DFT results

At the LDA+SOC level, Hf2CN in R-3m (+1% biaxial strain in the (0001) plane) shows a density of states within about 0.2 eV of the Fermi energy of 0.231 states/eV per atom and a Fermi velocity averaged over the Fermi surface of 8.771 10⁵ m/s.